DFT results

compound & symmetry & system & theory & result \\
\hline
MgZn4Te5 & R3m & - & DFT (r2SCAN) & formation energy -0.65 eV/atom \\
Cd3S2Te & P-3m1 & (11-20) surface, 4.0 Å film & rev-vdW-DF2 & ionization energy 5.77 eV \\